Computed values

[a mean-field microkinetic model on r2SCAN+rVV10//rev-vdW-DF2 (worse than guessing on published processes)] thermal atomic layer deposition of copper on Cu(111) from Cu(hfac)(cod) and H2, dosed in that order, doses: 10 Pa for 2 s then 100 Pa for 10 s, with 5 s purges, cod: 1,5-cyclooctadiene, hfac: hexafluoroacetylacetonate (remark: this model missed its lab check; the precursor already loosens a ligand as it lands; the model has no sink for the precursor's carbon, so any that stays limits growth; self-limited growth, with solid C favoured; growth that counts as self-limited may still rise with the dose): net Cu loading per cycle at T = 300 °C = 1.9 atoms/nm²